Calculated properties

Ni5Pt7 in C2/m, monoclinic | DFT (r2SCAN) | net moment: 0.57 μB/atom
AgMo6S8 in R-3, rhombohedral | DFT (r2SCAN) | net moment: 0.00 μB/atom
Sc6O in P-31m | r²SCAN+rVV10 | net moment: 0.00 μB/atom
Pt3Cu3Al2 in Pmmm, orthorhombic | DFT (r2SCAN) | net moment: 0.00 μB/atom